DFT results

Task: estimate the r²SCAN on HSE06 geometries result for a defect pair of a Be-on-Si substitution and a vanadium-on-Si substitution in 4H-silicon carbide in #186 (4H polytype, charge 0, spin 1/2, on the hexagonal site of Si and the quasi-cubic site of Si, about C1 symmetry, nucleus: Si with 4 C at 1.86 to 1.90 Å, 1.86 Å from the atom with the most spin, the 2nd highest in isotropic coupling's size of 3 such) (remark: the isotropic part lacks core polarization).
Answer: isotropic ²⁹Si hyperfine coupling a 24.0 MHz and axial ²⁹Si hyperfine coupling b (A∥ = a + 2b) 0.69 MHz